Computed values

Compound  Symmetry  Case  Functional  Cr–C distance for the 3 nearest C atoms among the neighbors of Cr and of its initial site [angstrom]  Cr–C stretching force constant for the 3 nearest C atoms among the neighbors of Cr and of its initial site [eV/Å²]  Cr–Si distance for the 3 nearest Si atoms among the neighbors of Cr and of its initial site [angstrom]  Cr–Si stretching force constant for the 3 nearest Si atoms among the neighbors of Cr and of its initial site [eV/Å²]  d(Cr–Si) for the 4th closest Si atom among the neighbours of Cr and of its initial site [angstrom]  Cr–Si stretching force constant for the 4th nearest Si among the neighbors of Cr and of its initial site [eV/Å²]
3C-SiC  F-43m  Cr on C's site, charge +1, 3 unpaired electrons, Cr relaxed off the site, like an interstitial beside a vacancy  HSE06  2.12  6.4  2.19  13.9  3.11  -2.1